First-principles data

crystal, space group, system, theory, remark, VBM depth below vacuum [eV], experimental value
NaHgPO₄, "Cmcm, no. 63", "(010) slab, terminated by half a layer of O, with Hg beneath, from the bulk band edges", r2SCAN, -, 7.05, -
type-II clathrate germanium, -, "(100) slab, terminated by 2 Ge, with 4 Ge beneath, from the bulk band edges", HSE06, -, 5.65, Ge (phase not stated): ionisation energy = 4.8 eV (photothreshold)
double perovskite NaLa₂OsO₆, -, "(010) slab, O-terminated, with O and La beneath, from the bulk band edges", r2SCAN, -, 4.83, -
ordered Mg₀.₂₅Zn₀.₇₅O, "Cm, no. 8", "(010) slab, MgZn₃O₄-terminated, with MgZn₃O₄ beneath, from the bulk band edges", r2SCAN, -, 5.97, -
Ba₂BiInSe₅, "Cmc2₁, no. 36", "(010) slab, Se-terminated, with Se beneath, from the bulk band edges", r²SCAN+rVV10, -, 5.95, -
AgInTeSe, "I2₁2₁2₁, no. 24", "(101) slab, Te-terminated, with In beneath, from the bulk band edges", HSE06, -, 5.68, -
PbAl2O4, Ama2, "(120) surface, ending in half a plane of O over O and Al, from the bulk band edges", r2SCAN, -, 6.96, -
ordered Ga₀.₂₅Al₀.₇₅Sb, "P4̄3m, no. 215", "(100) slab, terminated by half a layer of Al, with 2 Sb beneath, from the bulk band edges", HSE06, -, 4.70, -
Ba₃Gd₄O₉, "R32, no. 155", "(101̄1) slab, O-terminated, with BaO beneath, from the bulk band edges", HSE06, -, 5.21, -
BaMo2O2(P2O7)2, P21/c, "(10-2) surface, ending in O (out of 3 O) over 2 O (out of 3 O) and P, from the bulk band edges", r²SCAN+U, -, 8.76, -
Sr2SmSbO6, P21/c, "(001) surface, ending in 2 O over SmSb, from the bulk band edges", HSE06, 4f levels left out, 6.47, -
Cs4Zn3F10, Cmce, "(010) surface, ending in CsF over Zn, from the bulk band edges", r2SCAN, -, 5.98, -